Computed values

[DFT-r2SCAN] In5S5Br (Pmn2_1, no. 31): highest lattice vibrational frequency = 332 cm-1, frequency of the highest longitudinal optical (LO) mode at the Γ point = 332 cm-1, average phonon frequency ⟨ω⟩ = 159 cm-1, Debye temperature from the first moment of the phonon density of states = 304 K, largest phonon band gap = 15 cm-1, zero-point vibrational energy = 29.5 meV atom⁻¹
[DFT-r2SCAN] IrP3O9 (P-1, no. 2): highest lattice vibrational frequency = 1286 cm-1, average phonon frequency ⟨ω⟩ = 544 cm-1, Debye temperature from the first moment of the phonon density of states = 1043 K, largest phonon band gap = 126 cm-1, zero-point vibrational energy = 101.1 meV atom⁻¹, specific heat capacity at constant volume c_V (T = 298 K) = 0.460 J g⁻¹ K⁻¹
[DFT-r2SCAN] cesium zirconium phosphate (R-3c, no. 167): highest lattice vibrational frequency = 1217 cm-1, average phonon frequency ⟨ω⟩ = 470 cm-1, Debye temperature from the first moment of the phonon density of states = 901 K, largest phonon band gap = 350 cm-1, zero-point vibrational energy = 87.3 meV atom⁻¹, specific heat capacity at constant volume c_V (T = 298 K) = 0.500 J g⁻¹ K⁻¹
[r2SCAN+U] Ni5(SeO3)4Br2 (P-1, no. 2): highest lattice vibrational frequency = 841 cm-1, average phonon frequency ⟨ω⟩ = 338 cm-1, Debye temperature from the first moment of the phonon density of states = 648 K, largest phonon band gap = 126 cm-1, zero-point vibrational energy = 62.8 meV atom⁻¹, specific heat capacity at constant volume c_V (T = 298 K) = 0.465 J g⁻¹ K⁻¹
[r2SCAN+rVV10] Bi4In2S9 (P-3c1, no. 165): highest lattice vibrational frequency = 312 cm-1, average phonon frequency ⟨ω⟩ = 155 cm-1, Debye temperature from the first moment of the phonon density of states = 297 K, largest phonon band gap = 0 cm-1, zero-point vibrational energy = 28.8 meV atom⁻¹, specific heat capacity at constant volume c_V (T = 298 K) = 0.261 J g⁻¹ K⁻¹
[DFT-r2SCAN] AgCuSc2O4 (P-6m2, no. 187): highest lattice vibrational frequency = 746 cm-1, frequency of the highest longitudinal optical (LO) mode at the Γ point = 746 cm-1, average phonon frequency ⟨ω⟩ = 324 cm-1, Debye temperature from the first moment of the phonon density of states = 621 K, largest phonon band gap = 0 cm-1, zero-point vibrational energy = 60.2 meV atom⁻¹
[DFT-r2SCAN] cubic magnesium nitride: highest lattice vibrational frequency = 678 cm-1, frequency of the highest longitudinal optical (LO) mode at the Γ point = 678 cm-1, average phonon frequency ⟨ω⟩ = 393 cm-1, Debye temperature from the first moment of the phonon density of states = 754 K, largest phonon band gap = 0 cm-1, zero-point vibrational energy = 73.1 meV atom⁻¹
[DFT-r2SCAN] PrSF (P4/nmm): highest lattice vibrational frequency = 409 cm-1, frequency of the highest longitudinal optical (LO) mode at the Γ point = 405 cm-1, average phonon frequency ⟨ω⟩ = 209 cm-1, Debye temperature from the first moment of the phonon density of states = 401 K, largest phonon band gap = 0 cm-1, zero-point vibrational energy = 38.9 meV atom⁻¹